Simulation summary

## V_O defect in the interface region of a-Al$_{2}$O$_{3}$ on a-SiO$_{2}$, 2.1 Å deep in the a-Al$_{2}$O$_{3}$ layer measured from interface 2, bonded to 3 Al
r2SCAN results
remark: one site in one model; a metastable level in HSE06; includes a wider rearrangement of the stack; not converged with the cell's size; a lower structure may be missing; the same calculation in HSE06 missed its lab check
transition level above valence band of amorphous Al2O3 (+2/+1): 2.81 eV